Relaxed structures from a DFT study of a regular Hf-O bond near the interface of HfSiO4 on Si(001)

They can include metastable forms and reference structures, such as a clean host or a free molecule. Learned potentials proposed many of the starting structures, and made any amorphous part.

A reaction's end (H6Hf19O89Si123), relaxed in r2SCAN:
237
Lattice="10.8885 0 0 0 10.8885 0 -1.2979 0.0441 32.6726" pbc="T T T"
O 1.217 3.948 0.049
O 9.261 1.438 0.126
O 3.61 6.825 0.069
Si 0.259 5.231 0.444
Si 4.842 5.779 0.425
Si 5.633 10.246 0.404
Si 8.115 2.505 0.62
Si 7.445 8.657 0.6
Si 10.365 0.356 0.676
Si 2.291 2.892 0.731
Si 2.561 7.933 0.706
Si 6.489 1.239 1.743
Si 9.338 4.188 1.72
Si 6.468 6.883 1.779
Si 3.854 9.541 1.829
Si 3.858 4.156 1.888
Si 9.2 9.577 1.864
Si 1.053 1.424 2.033
Si 1.115 6.735 2.045
Si 5.206 2.692 3.134
Si 7.903 5.499 3.077
Si 2.482 0.007 3.215
Si 10.571 8.183 3.208
Si 7.865 0.033 3.262
Si 10.592 2.856 3.279
Si 5.138 8.164 3.262
Si 2.519 5.438 3.369
Si 6.576 4.095 4.485
Si 3.821 1.395 4.564
Si 9.235 1.433 4.587
Si 9.206 6.828 4.555
Si 1.095 9.534 4.557
Si 6.512 9.542 4.608
Si 1.094 4.113 4.673
Si 3.837 6.838 4.681
Si 5.16 0.035 5.949
Si 10.626 0.042 5.906
Si 7.891 2.779 5.943
Si 5.231 5.439 5.93
Si 2.458 2.721 5.971
Si 10.591 5.501 5.951
Si 2.438 8.205 5.976
Si 7.877 8.18 5.954
Si 1.088 1.367 7.327
Si 6.532 1.403 7.293
Si 3.837 4.104 7.291
Si 9.255 4.125 7.324
Si 1.07 6.844 7.316
Si 6.545 6.81 7.337
Si 3.802 9.572 7.332
Si 9.264 9.563 7.273
Si 7.897 0.027 8.636
Si 2.458 5.471 8.638
Si 2.445 0.028 8.71
Si -0.27 2.75 8.677
Si 5.187 2.758 8.662
Si 7.909 5.47 8.711
Si -0.275 8.216 8.659
Si 5.167 8.191 8.679
Si 3.839 1.409 10.027
Si 9.232 1.382 10.02
Si 1.123 4.112 10.024
Si 3.786 6.831 10.032
Si 9.274 6.862 10.038
Si 6.553 9.559 10.03
Si 6.527 4.105 10.057
Si 1.075 9.541 10.056
Si -0.304 0.021 11.38
Si 5.193 0.046 11.384
Si 7.867 2.714 11.411
Si 2.509 2.774 11.396
Si -0.231 5.5 11.366
Si 5.158 5.488 11.393
Si 2.435 8.179 11.425
Si 7.909 8.203 11.412
Si 1.123 1.367 12.659
Si 9.272 4.125 12.656
Si 3.835 9.569 12.725
Si 6.503 1.371 12.835
Si 3.846 4.144 12.812
Si 1.089 6.819 12.824
Si 6.52 6.841 12.751
Si 9.242 9.575 12.802
Si -0.202 2.776 13.934
Si 7.877 5.412 14.035
Si 5.197 8.258 14.12
Si 2.439 10.898 14.059
Si 5.171 2.775 14.217
Si 2.495 5.493 14.206
Si -0.304 8.191 14.162
Si 7.858 10.887 14.211
Si 9.341 1.465 15.289
Si 1.078 4.064 15.43
Si 9.122 6.83 15.422
Si 3.678 1.431 15.476
Si 3.904 6.889 15.536
Si 1.145 9.51 15.488
Si 6.636 4.079 15.566
Si 6.514 9.519 15.678
Si -0.124 0.208 16.619
Si -0.465 5.335 16.604
Si 5.678 5.889 16.694
Si 8.394 2.987 16.792
Si 4.862 10.836 16.795
Si 2.029 2.464 16.892
Si 7.372 7.578 16.856
Si 2.783 8.472 16.894
O 9.392 4.228 17.257
O 0.911 1.294 17.362
O 3.726 9.768 17.436
H 9.952 10.397 17.644
O 0.347 6.246 17.683
O 5.33 0.82 18.112
O 8.216 2.061 18.092
H 5.301 5.534 18.093
O 2.396 2.985 18.38
O 2.398 7.958 18.418
O 7.629 7.666 18.497
H 6.06 8.414 18.858
O 5.118 8.244 19.068
Hf 0.65 7.21 19.337
H 5.102 7.33 19.386
Si 4.742 1.054 19.595
O 3.131 0.644 19.662
O -0.293 0.5 19.825
O 9.977 8.585 19.764
Hf 8.834 1.748 19.957
Hf 1.498 2.097 19.983
O 9.794 5.912 19.963
Hf 3.36 9.396 20.001
O 5.051 2.533 20.147
O -0.121 3.289 20.13
O 1.341 9.291 20.162
O 7.492 0.427 20.309
O 8.319 3.66 20.435
O 4.148 5.156 20.405
Hf 8.307 7.332 20.386
Si -0.153 9.885 20.467
O 5.189 10.623 20.507
O 1.658 6.163 20.622
Si 9.709 4.422 20.695
Si 4.211 3.64 21.016
O 3.733 7.717 21.033
O 2.678 3.175 21.112
Si 3.156 6.182 21.222
O 7.609 9.037 21.262
Si 6.612 10.4 21.467
O 7.062 6.256 21.593
O 1.357 1.028 21.914
O -0.519 9.905 22.034
O 9.332 1.659 22.095
O 3.126 9.873 22.089
O 9.935 4.773 22.271
O 9.294 7.402 22.337
O 4.965 3.844 22.467
O 5.709 9.255 22.575
Si 2.643 0.391 22.747
O 6.909 0.605 22.671
O 3.344 6.134 22.799
O 3.815 1.441 22.926
Si 8.028 1.699 23.124
Si 9.645 6.068 23.21
Hf 7.29 8.042 23.174
Hf 4.007 8.086 23.214
Hf -0.19 0.415 23.308
Hf 6.561 5.048 23.295
O 7.403 3.162 23.36
O 5.681 6.955 23.782
O 8.223 5.951 24.029
O 1.997 8.035 23.983
O 1.83 0.107 24.138
Hf 4.541 2.754 24.214
O 0.014 6.182 24.191
O 8.904 1.02 24.352
O 7.806 9.16 24.651
Si 1.295 6.858 24.887
O -0.254 10.037 24.934
O 5.685 1.383 24.979
O 3.957 9.156 25.074
O 5.629 4.422 25.151
O 2.969 3.179 25.329
O 2.394 5.75 25.326
Hf 1.739 9.469 25.704
Hf 8.848 10.333 25.781
Si 2.488 4.43 26.24
O 0.901 7.748 26.18
Si 5.896 1.117 26.537
Si 4.524 9.25 26.594
O 7.427 0.699 26.902
O -1.07 1.184 26.947
O 1.033 4.28 26.963
O 5.646 8.154 27.012
O 5.047 10.724 26.966
Hf 5.697 4.43 27.204
O 1.186 10.628 27.225
O 5.586 2.499 27.286
O 8.972 9.193 27.394
O 3.569 4.609 27.468
O 3.162 9.114 27.453
O 7.614 4.707 27.729
Si 0.193 0.782 27.817
O 1.124 2.018 28.392
O 5.184 6.147 28.621
Si 5.791 7.656 28.576
Hf 8.389 1.102 28.666
Hf 0.584 4.087 28.805
O 9.554 3.205 28.893
Si 8.462 8.9 28.89
O 3.544 0.848 29.017
Si 8.635 4.6 28.982
O 7.374 7.686 28.962
O -0.936 5.612 29.055
O -0.606 0.315 29.186
O 5.245 3.814 29.539
O 4.896 8.577 29.535
O 7.822 10.271 29.456
Si 2.32 1.695 29.553
Hf 3.339 9.781 29.616
Hf 3.674 5.048 29.69
O 1.61 5.714 29.65
O 7.159 2.08 29.775
O -1.099 8.515 29.81
O 2.413 3.303 29.891
O 1.609 8.772 29.887
O 7.713 4.56 30.326
Si 6.541 3.406 30.424
Hf 0.166 7.02 30.38
O 1.595 0.655 30.579
Hf 0.199 10.101 30.72
O 3.855 10.253 31.524
O 3.988 5.393 31.58
O -0.954 6.108 31.714
H 6.578 8.29 31.907
O 6.113 3.195 31.96
O 0.418 8.424 32.037
O -1.022 10.795 32.041
H 1.691 2.226 32.313

A reaction's end (H6Hf19O89Si123), relaxed in r2SCAN:
237
Lattice="10.8885 0 0 0 10.8885 0 -1.2979 0.0441 32.6726" pbc="T T T"
O 1.198 3.934 0.039
O 9.246 1.421 0.116
O 3.593 6.807 0.063
Si 0.249 5.224 0.434
Si 4.829 5.769 0.427
Si 5.629 10.238 0.411
Si 8.106 2.493 0.614
Si 7.429 8.638 0.597
Si 10.354 0.343 0.666
Si 2.27 2.879 0.724
Si 2.555 7.922 0.71
Si 6.478 1.229 1.738
Si 9.326 4.177 1.711
Si 6.45 6.869 1.781
Si 3.845 9.529 1.829
Si 3.84 4.14 1.879
Si 9.187 9.561 1.851
Si 1.036 1.41 2.028
Si 1.101 6.722 2.039
Si 5.184 2.672 3.124
Si 7.882 5.478 3.07
Si 10.548 8.162 3.196
Si 2.461 10.876 3.207
Si 7.85 0.014 3.252
Si 10.571 2.84 3.272
Si 5.119 8.147 3.261
Si 2.499 5.418 3.361
Si 6.552 4.074 4.474
Si 9.183 6.807 4.545
Si 1.068 9.512 4.542
Si 3.8 1.375 4.554
Si 9.213 1.414 4.577
Si 6.493 9.526 4.6
Si 1.072 4.094 4.665
Si 3.812 6.819 4.673
Si 5.134 0.013 5.94
Si 10.599 0.017 5.891
Si 7.862 2.754 5.931
Si 5.203 5.415 5.917
Si 10.564 5.477 5.941
Si 7.851 8.155 5.943
Si 2.433 2.696 5.959
Si 2.406 8.182 5.962
Si 1.062 1.337 7.308
Si 6.504 1.38 7.284
Si 3.808 4.081 7.278
Si 9.224 4.1 7.309
Si 1.04 6.82 7.305
Si 6.513 6.786 7.32
Si 3.766 9.549 7.315
Si 9.235 9.54 7.259
Si 5.153 2.733 8.649
Si 2.424 5.441 8.624
Si -0.309 8.19 8.645
Si 7.865 10.887 8.623
Si -0.302 2.714 8.651
Si 7.871 5.441 8.693
Si 5.123 8.16 8.655
Si 2.411 10.89 8.698
Si 3.802 1.387 10.015
Si 9.207 1.352 10.005
Si 1.085 4.071 9.997
Si 6.492 4.076 10.044
Si 3.752 6.8 10.019
Si 9.233 6.836 10.016
Si 1.04 9.511 10.043
Si 6.499 9.533 9.997
Si -0.28 5.449 11.324
Si 5.154 0.021 11.366
Si 2.467 2.747 11.386
Si 7.836 2.68 11.388
Si 5.118 5.453 11.384
Si 2.397 8.145 11.408
Si 7.84 8.171 11.371
Si -0.337 10.877 11.373
Si 9.224 4.095 12.64
Si 1.097 1.331 12.658
Si 6.48 6.807 12.74
Si 3.793 9.545 12.704
Si 6.472 1.347 12.815
Si 3.808 4.11 12.809
Si 1.039 6.755 12.77
Si 9.152 9.548 12.75
Si -0.246 2.746 13.91
Si 7.824 5.37 14.034
Si -0.443 8.082 14.035
Si 5.162 8.243 14.093
Si 2.432 10.881 14.064
Si 5.151 2.739 14.204
Si 2.446 5.465 14.191
Si 7.802 10.857 14.209
Si 9.276 1.467 15.277
Si 0.963 9.415 15.286
Si 1.046 4.007 15.412
Si 9.067 6.773 15.426
Si 3.799 1.331 15.513
Si 3.852 6.903 15.504
Si 6.569 4.069 15.577
Si 6.47 9.466 15.683
Si -0.184 0.128 16.504
Si -0.483 5.296 16.596
Si 5.593 5.886 16.71
Si 2.063 2.383 16.809
Si 8.341 2.982 16.802
Si 2.513 8.412 16.757
Si 7.316 7.538 16.876
Si 4.882 10.66 17.036
O 1.089 1.028 17.132
H 2.413 10.744 17.099
O 3.111 10.05 17.228
O 9.359 4.209 17.258
H 9.967 10.372 17.619
O 0.322 6.21 17.675
O 5.294 0.939 18.143
O 8.206 2.055 18.107
H 5.188 5.542 18.098
O 2.251 2.898 18.336
O 2.307 7.97 18.316
O 4.9 9.308 18.352
O 7.566 7.647 18.512
H 5.782 9.011 18.628
Hf 0.632 7.21 19.316
O 3.168 0.701 19.71
Si 4.787 1.102 19.666
O 9.969 8.614 19.748
O -0.255 0.538 19.806
Hf 8.863 1.776 19.963
O 9.811 5.944 19.989
Hf 3.354 9.455 19.969
Hf 1.526 2.156 20.062
O 1.348 9.314 20.145
O 5.108 2.569 20.227
O -0.102 3.332 20.166
O 7.545 0.442 20.335
O 8.332 3.683 20.444
O 4.28 5.157 20.355
Hf 8.273 7.36 20.373
Si -0.147 9.911 20.442
O 1.846 6.296 20.509
O 5.225 10.695 20.601
Si 9.712 4.454 20.72
O 4.078 7.794 20.726
Si 3.379 6.331 21.036
O 2.723 3.251 21.131
Si 4.266 3.695 21.055
O 7.616 9.055 21.277
Si 6.654 10.444 21.507
O 7.098 6.267 21.637
O 1.406 1.041 21.937
O -0.499 9.943 22.014
O 9.388 1.698 22.107
O 3.153 9.855 22.089
O 9.944 4.802 22.292
O 9.319 7.438 22.342
O 4.973 3.91 22.525
O 3.462 6.343 22.627
O 5.768 9.319 22.64
O 6.976 0.65 22.701
Si 2.691 0.387 22.759
O 3.86 1.444 22.933
Si 8.093 1.744 23.144
Si 9.676 6.111 23.219
Hf 7.352 8.068 23.201
Hf 4.1 8.176 23.23
Hf -0.146 0.421 23.316
Hf 6.602 5.088 23.332
O 7.448 3.199 23.384
O 5.74 7 23.831
O 2.067 8.061 24.005
O 1.88 0.101 24.147
O 8.269 5.998 24.065
Hf 4.583 2.758 24.235
O 0.065 6.224 24.173
O 8.972 1.057 24.368
O 7.856 9.2 24.668
Si 1.356 6.87 24.875
O -0.21 10.042 24.941
O 5.716 1.377 24.997
O 4.017 9.186 25.093
O 5.657 4.434 25.177
O 3.007 3.168 25.346
O 2.444 5.727 25.258
Hf 1.782 9.468 25.721
Hf 8.898 10.365 25.797
Si 2.523 4.44 26.228
O 0.97 7.731 26.192
Si 5.933 1.128 26.557
Si 4.573 9.264 26.618
O 7.47 0.732 26.913
O -1.028 1.201 26.958
O 1.066 4.307 26.951
O 5.684 8.157 27.028
O 5.102 10.729 27.007
Hf 5.722 4.443 27.224
O 1.215 10.625 27.243
O 5.603 2.512 27.294
O 9.002 9.212 27.402
O 3.592 4.643 27.463
O 3.2 9.125 27.46
O 7.641 4.716 27.742
Si 0.23 0.79 27.829
O 1.159 2.032 28.389
O 5.213 6.162 28.643
Si 5.824 7.668 28.594
Hf 8.425 1.119 28.68
Hf 0.613 4.103 28.794
O 9.583 3.215 28.904
Si 8.491 8.916 28.897
O 3.573 0.862 29.027
Si 8.66 4.607 28.995
O 7.406 7.7 28.978
O -0.912 5.621 29.058
O -0.572 0.328 29.195
O 5.265 3.828 29.536
O 4.926 8.595 29.546
O 7.853 10.287 29.465
Si 2.348 1.709 29.559
O 1.632 5.726 29.647
Hf 3.363 9.793 29.621
Hf 3.693 5.065 29.694
O 7.179 2.091 29.773
O -1.069 8.527 29.812
O 2.436 3.319 29.892
O 1.635 8.781 29.898
O 7.734 4.564 30.337
Si 6.556 3.414 30.425
Hf 0.185 7.026 30.387
O 1.619 0.669 30.581
Hf 0.226 10.11 30.728
O 3.86 10.255 31.53
O 3.996 5.394 31.585
O -0.947 6.109 31.709
H 6.553 8.267 31.903
O 6.111 3.192 31.954
O 0.421 8.428 32.04
O -1.018 10.795 32.034
H 1.67 2.212 32.306

A reaction's end (H6Hf19O89Si123), relaxed in HSE06:
237
Lattice="10.8885 0 0 0 10.8885 0 -1.2979 0.0441 32.6726" pbc="T T T"
O 1.2 3.937 0.099
O 3.606 6.814 0.111
O 9.259 1.423 0.163
Si 5.623 10.236 0.437
Si 0.247 5.222 0.479
Si 4.833 5.767 0.451
Si 8.113 2.49 0.642
Si 7.432 8.651 0.642
Si 10.359 0.341 0.711
Si 2.553 7.921 0.733
Si 2.277 2.884 0.768
Si 9.329 4.176 1.747
Si 6.484 1.228 1.767
Si 6.457 6.87 1.808
Si 3.849 4.147 1.916
Si 3.846 9.527 1.859
Si 9.188 9.57 1.9
Si 1.044 1.411 2.066
Si 1.106 6.728 2.073
Si 7.894 5.489 3.101
Si 5.199 2.681 3.155
Si 10.561 8.174 3.235
Si 2.476 10.883 3.241
Si 7.855 0.026 3.289
Si 10.582 2.847 3.304
Si 5.129 8.151 3.286
Si 2.511 5.429 3.394
Si 6.569 4.084 4.504
Si 3.815 1.385 4.583
Si 9.226 1.425 4.61
Si 9.197 6.817 4.576
Si 1.087 9.523 4.579
Si 6.503 9.531 4.628
Si 1.087 4.104 4.694
Si 3.828 6.829 4.704
Si 10.619 0.033 5.922
Si 5.224 5.429 5.945
Si 5.152 0.025 5.966
Si 2.452 2.711 5.986
Si 7.883 2.77 5.962
Si 10.584 5.491 5.968
Si 2.43 8.196 5.994
Si 7.869 8.17 5.97
Si 1.081 1.357 7.339
Si 6.525 1.393 7.307
Si 3.83 4.095 7.303
Si 9.247 4.116 7.338
Si 1.062 6.835 7.33
Si 6.537 6.8 7.349
Si 3.794 9.563 7.346
Si 9.257 9.554 7.285
Si 7.89 0.018 8.644
Si 2.452 5.462 8.646
Si 2.437 0.019 8.719
Si -0.276 2.741 8.685
Si 5.179 2.749 8.67
Si 7.901 5.461 8.72
Si -0.283 8.208 8.668
Si 5.16 8.181 8.687
Si 3.831 1.401 10.032
Si 9.225 1.373 10.025
Si 1.117 4.102 10.028
Si 3.779 6.823 10.037
Si 9.267 6.853 10.043
Si 6.547 9.549 10.033
Si 6.52 4.095 10.063
Si 1.068 9.532 10.062
Si 5.186 0.038 11.381
Si 7.861 2.705 11.413
Si 2.502 2.767 11.397
Si -0.237 5.489 11.364
Si 5.152 5.48 11.393
Si 2.429 8.17 11.427
Si 7.902 8.194 11.413
Si -0.311 10.901 11.382
Si 1.116 1.36 12.656
Si 9.265 4.118 12.654
Si 6.514 6.833 12.749
Si 3.831 9.562 12.719
Si 6.494 1.362 12.832
Si 3.841 4.137 12.81
Si 1.082 6.806 12.819
Si 9.234 9.566 12.798
Si -0.211 2.769 13.928
Si 7.871 5.404 14.031
Si 2.438 10.894 14.048
Si -0.312 8.179 14.149
Si 5.191 8.251 14.112
Si 5.168 2.77 14.211
Si 2.489 5.484 14.199
Si 7.846 10.875 14.203
Si 9.326 1.455 15.275
Si 1.073 4.057 15.421
Si 9.115 6.824 15.415
Si 3.676 1.428 15.467
Si 3.898 6.885 15.522
Si 1.143 9.498 15.46
Si 6.635 4.071 15.558
Si 6.505 9.509 15.67
Si -0.132 0.191 16.583
Si -0.471 5.328 16.591
Si 5.674 5.887 16.674
Si 8.39 2.977 16.787
Si 4.855 10.83 16.785
Si 2.017 2.447 16.876
Si 7.366 7.572 16.852
Si 2.776 8.474 16.875
O 9.386 4.22 17.232
O 0.907 1.271 17.309
O 3.716 9.766 17.407
H 9.962 10.382 17.622
O 0.33 6.234 17.679
O 5.319 0.803 18.111
O 8.224 2.064 18.095
H 5.288 5.528 18.069
O 2.367 2.951 18.371
O 2.381 7.969 18.398
O 7.618 7.657 18.494
H 6.05 8.379 18.85
O 5.102 8.231 19.042
Hf 0.654 7.197 19.327
H 5.056 7.313 19.332
Si 4.745 1.039 19.597
O 3.136 0.632 19.672
O -0.293 0.485 19.823
O 9.984 8.571 19.762
Hf 8.833 1.739 19.962
Hf 1.505 2.091 19.999
O 9.801 5.9 19.973
Hf 3.359 9.387 20.01
O -0.119 3.275 20.146
O 5.05 2.518 20.152
O 1.343 9.276 20.17
O 7.489 0.422 20.32
O 8.329 3.651 20.442
O 4.164 5.145 20.418
Hf 8.31 7.321 20.385
Si -0.149 9.872 20.466
O 5.192 10.608 20.508
O 1.684 6.16 20.599
Si 9.715 4.412 20.705
Si 4.221 3.63 21.025
O 3.747 7.712 21.037
O 2.689 3.17 21.114
Si 3.169 6.177 21.221
O 7.606 9.023 21.262
Si 6.615 10.388 21.471
O 7.078 6.25 21.604
O 1.358 1.018 21.922
O -0.515 9.897 22.028
O 9.328 1.642 22.103
O 3.129 9.867 22.098
O 9.94 4.767 22.277
O 9.293 7.392 22.337
O 4.969 3.83 22.477
O 5.714 9.245 22.58
O 6.915 0.586 22.68
Si 2.639 0.38 22.757
O 3.341 6.136 22.797
O 3.799 1.435 22.951
Si 8.028 1.682 23.132
Si 9.646 6.063 23.21
Hf 7.294 8.03 23.174
Hf 4.011 8.079 23.224
Hf -0.194 0.398 23.312
Hf 6.57 5.034 23.302
O 7.403 3.144 23.365
O 5.686 6.941 23.776
O 8.229 5.941 24.031
O 2.005 8.021 24.003
O 1.819 0.089 24.138
Hf 4.536 2.748 24.228
O 0.014 6.181 24.189
O 8.906 1.004 24.357
O 7.821 9.134 24.657
Si 1.291 6.847 24.896
O -0.261 10.031 24.94
O 5.675 1.379 24.996
O 3.95 9.142 25.095
O 5.635 4.41 25.159
O 2.972 3.176 25.349
O 2.379 5.734 25.338
Hf 1.728 9.458 25.713
Hf 8.841 10.317 25.791
O 0.892 7.737 26.183
Si 2.486 4.421 26.258
Si 5.89 1.108 26.549
Si 4.508 9.248 26.616
O 7.417 0.679 26.913
O 9.803 1.169 26.972
O 1.038 4.262 26.985
O 5.622 8.15 27.038
O 5.034 10.721 26.977
Hf 5.695 4.422 27.216
O 1.17 10.628 27.222
O 5.593 2.493 27.296
O 8.962 9.188 27.414
O 3.57 4.606 27.481
O 3.146 9.12 27.47
O 7.609 4.699 27.748
Si 0.18 0.768 27.836
O 1.106 2.001 28.417
O 5.175 6.136 28.639
Si 5.773 7.648 28.596
Hf 8.38 1.087 28.678
Hf 0.574 4.073 28.822
O 9.544 3.193 28.904
Si 8.452 8.892 28.907
Si 8.626 4.582 28.997
O 7.355 7.688 28.977
O 3.522 0.833 29.052
O -0.945 5.59 29.082
O -0.615 0.298 29.202
O 7.82 10.261 29.476
Si 2.298 1.679 29.578
O 5.242 3.808 29.564
O 4.874 8.558 29.557
Hf 3.666 5.031 29.714
O 1.595 5.696 29.674
Hf 3.328 9.771 29.653
O 7.154 2.07 29.786
O -1.113 8.498 29.83
O 2.398 3.288 29.902
O 1.593 8.773 29.913
O 7.708 4.542 30.34
Si 6.538 3.39 30.441
Hf 0.149 7.002 30.407
O 1.575 0.646 30.606
Hf 0.179 10.087 30.745
O 3.966 5.379 31.605
O 3.847 10.241 31.56
O -0.959 6.091 31.747
O 6.12 3.176 31.978
H 6.568 8.286 31.951
O 0.416 8.405 32.057
O -1.028 10.771 32.082
H 1.668 2.224 32.34

A reaction's end (H6Hf19O89Si123), relaxed in HSE06:
237
Lattice="10.8885 0 0 0 10.8885 0 -1.2979 0.0441 32.6726" pbc="T T T"
O 1.183 3.924 0.088
O 3.589 6.8 0.103
O 9.245 1.41 0.154
Si 5.62 10.231 0.447
Si 0.24 5.216 0.468
Si 4.821 5.759 0.453
Si 8.105 2.482 0.636
Si 7.416 8.636 0.639
Si 10.349 0.331 0.702
Si 2.548 7.913 0.736
Si 2.26 2.873 0.76
Si 9.318 4.168 1.738
Si 6.474 1.221 1.762
Si 6.441 6.86 1.809
Si 3.832 4.134 1.907
Si 3.838 9.517 1.859
Si 9.176 9.556 1.887
Si 1.028 1.401 2.061
Si 1.093 6.717 2.066
Si 5.178 2.664 3.145
Si 7.875 5.47 3.093
Si 10.539 8.155 3.222
Si 2.455 10.867 3.233
Si 7.84 0.009 3.279
Si 10.563 2.833 3.296
Si 5.111 8.136 3.285
Si 2.492 5.412 3.385
Si 6.545 4.066 4.493
Si 3.795 1.368 4.573
Si 9.206 1.409 4.6
Si 9.175 6.799 4.565
Si 1.062 9.504 4.563
Si 6.485 9.517 4.62
Si 1.066 4.087 4.685
Si 3.805 6.812 4.695
Si 10.593 0.01 5.906
Si 7.855 2.749 5.948
Si 5.198 5.407 5.932
Si 2.428 2.689 5.974
Si 10.558 5.47 5.957
Si 7.844 8.148 5.958
Si 2.398 8.175 5.979
Si 5.127 10.894 5.956
Si 1.056 1.329 7.319
Si 6.498 1.373 7.296
Si 3.803 4.073 7.289
Si 9.218 4.093 7.322
Si 1.033 6.814 7.317
Si 6.507 6.778 7.332
Si 3.758 9.542 7.327
Si 9.23 9.532 7.27
Si 2.419 5.435 8.63
Si 7.86 10.88 8.629
Si -0.307 2.706 8.657
Si 5.147 2.726 8.657
Si 7.865 5.434 8.702
Si -0.315 8.184 8.653
Si 5.116 8.154 8.66
Si 2.405 10.883 8.708
Si 9.202 1.345 10.008
Si 3.796 1.38 10.019
Si 1.081 4.063 9.996
Si 6.486 4.069 10.049
Si 3.746 6.794 10.021
Si 9.227 6.829 10.02
Si 1.033 9.504 10.049
Si 6.494 9.526 9.998
Si -0.284 5.439 11.319
Si 5.152 0.015 11.363
Si 2.462 2.743 11.383
Si 7.831 2.672 11.388
Si 5.114 5.449 11.381
Si 2.392 8.138 11.409
Si 7.833 8.164 11.369
Si -0.343 10.871 11.373
Si 9.219 4.089 12.634
Si 1.092 1.328 12.65
Si 6.474 6.801 12.736
Si 3.79 9.541 12.697
Si 9.142 9.542 12.746
Si 6.468 1.338 12.811
Si 3.804 4.106 12.802
Si 1.034 6.743 12.762
Si -0.255 2.739 13.901
Si 7.822 5.366 14.025
Si -0.452 8.07 14.015
Si 2.435 10.885 14.049
Si 5.156 8.236 14.086
Si 5.152 2.741 14.191
Si 2.441 5.455 14.181
Si 7.791 10.846 14.207
Si 0.966 9.406 15.242
Si 9.269 1.455 15.267
Si 1.041 3.999 15.399
Si 9.062 6.769 15.415
Si 3.807 1.337 15.501
Si 3.85 6.891 15.488
Si 6.574 4.062 15.564
Si 6.457 9.455 15.679
Si -0.178 0.109 16.468
Si -0.488 5.289 16.58
Si 5.595 5.878 16.691
Si 2.509 8.413 16.722
Si 2.057 2.368 16.788
Si 8.342 2.97 16.795
Si 7.314 7.53 16.871
H 2.422 10.733 17.015
Si 4.871 10.659 17.024
O 1.109 0.995 17.068
O 3.122 10.042 17.139
O 9.355 4.201 17.23
H 9.993 10.357 17.597
O 0.307 6.195 17.669
O 5.285 0.933 18.138
O 8.218 2.059 18.11
H 5.181 5.526 18.074
O 2.213 2.862 18.324
O 2.265 8.004 18.279
O 4.871 9.325 18.347
O 7.579 7.626 18.502
H 5.746 9.021 18.619
Hf 0.639 7.197 19.3
O 3.174 0.693 19.712
Si 4.792 1.091 19.663
O 9.98 8.601 19.749
O -0.255 0.521 19.808
Hf 8.864 1.768 19.968
O 9.819 5.931 19.999
Hf 3.354 9.455 19.993
Hf 1.531 2.146 20.07
O 5.11 2.555 20.231
O -0.101 3.314 20.182
O 1.354 9.3 20.168
O 7.544 0.438 20.344
O 4.301 5.145 20.363
Hf 8.28 7.349 20.369
Si -0.141 9.897 20.447
O 8.343 3.675 20.453
O 1.876 6.291 20.471
O 5.228 10.687 20.603
Si 9.721 4.444 20.729
O 4.095 7.784 20.684
Si 3.398 6.332 21.018
O 2.734 3.243 21.125
Si 4.275 3.684 21.06
O 7.613 9.041 21.274
Si 6.659 10.432 21.508
O 7.111 6.263 21.647
O 1.408 1.026 21.944
O -0.5 9.935 22.013
O 9.384 1.682 22.117
O 3.164 9.847 22.107
O 9.955 4.795 22.298
O 9.32 7.427 22.342
O 4.974 3.899 22.533
O 3.466 6.366 22.608
O 5.772 9.303 22.641
O 6.982 0.627 22.709
Si 2.688 0.377 22.773
O 3.845 1.438 22.959
Si 8.091 1.726 23.152
Si 9.68 6.104 23.219
Hf 7.359 8.054 23.198
Hf -0.151 0.406 23.321
Hf 6.611 5.075 23.337
Hf 4.111 8.174 23.258
O 7.444 3.179 23.389
O 5.749 6.987 23.831
O 2.077 8.048 24.033
O 8.276 5.986 24.064
O 1.868 0.085 24.151
Hf 4.579 2.756 24.248
O 0.066 6.224 24.173
O 8.973 1.042 24.374
O 7.874 9.173 24.672
Si 1.35 6.862 24.89
O 5.705 1.375 25.015
O -0.216 10.039 24.951
O 4.012 9.177 25.121
O 5.663 4.425 25.184
O 2.43 5.715 25.275
O 3.009 3.17 25.363
Hf 1.768 9.46 25.733
Hf 8.89 10.349 25.808
Si 2.521 4.433 26.247
O 0.956 7.723 26.2
Si 5.926 1.123 26.57
Si 4.554 9.268 26.647
O 7.457 0.709 26.924
O -1.046 1.187 26.983
O 1.071 4.291 26.973
O 5.082 10.736 27.022
O 5.661 8.162 27.06
Hf 5.721 4.44 27.236
O 1.197 10.627 27.245
O 5.616 2.51 27.305
O 8.991 9.207 27.423
O 3.594 4.638 27.476
O 3.182 9.134 27.482
Si 0.215 0.779 27.849
O 7.636 4.715 27.76
O 1.14 2.019 28.415
Si 5.804 7.664 28.619
Hf 8.414 1.106 28.692
O 5.2 6.155 28.66
Hf 0.601 4.092 28.811
O 9.572 3.206 28.912
Si 8.48 8.909 28.916
Si 8.651 4.594 29.01
O 7.386 7.704 28.997
O 3.551 0.851 29.063
O -0.921 5.603 29.084
O -0.584 0.316 29.214
O 7.849 10.279 29.485
Si 2.325 1.697 29.584
O 5.262 3.825 29.56
O 4.903 8.58 29.572
Hf 3.685 5.05 29.718
O 1.617 5.711 29.671
Hf 3.35 9.788 29.663
O 7.173 2.085 29.785
O -1.083 8.513 29.833
O 2.42 3.307 29.904
O 1.619 8.784 29.925
Si 6.554 3.401 30.442
O 7.729 4.55 30.351
Hf 0.168 7.011 30.414
O 1.599 0.66 30.607
Hf 0.204 10.098 30.753
O 3.974 5.382 31.61
O 3.85 10.248 31.568
O -0.949 6.093 31.742
H 6.543 8.27 31.947
O 6.119 3.177 31.972
O 0.419 8.412 32.061
O -1.024 10.774 32.076
H 1.652 2.211 32.335
